bulk diffusion of B in W by PBEsol (remark: the same calculation in r2SCAN missed its lab check) -> diffusion barrier of interstitial B 1.60 eV
B diffusion along the Σ19 (116)[1-10] symmetric tilt grain boundary in bcc Mo by RPBE (remark: the same calculation in r2SCAN missed its lab check; may depend on the cell's width) -> interstitial B migration energy along [33-1] 3.01 eV
GB diffusion of B in the Σ5 (210)[001] symmetric tilt GB of fcc Ir by PBEsol (remark: the same calculation in r2SCAN missed its lab check) -> interstitial B migration energy along [001] 1.63 eV, interstitial B migration energy along [1-20] 2.11 eV
B diffusion along the coincidence interface of W(110) with N-terminated TiN(111), domain-matched at 14:13 surface unit cells, 0.8° twist, TiN carrying strains of 0.8% and -2.2% by PBEsol (remark: the same calculation in r2SCAN missed its lab check; an idealized interface) -> interstitial B migration energy along [-111] 2.73 eV, interstitial B migration energy along [1-12] 2.73 eV
B diffusion along the (20-21)[1-210] symmetric tilt grain boundary in hcp Ru by RPBE (remark: the same calculation in r2SCAN missed its lab check) -> interstitial B migration energy along [1-210] 0.91 eV, interstitial B migration energy along [10-1-4] 3.11 eV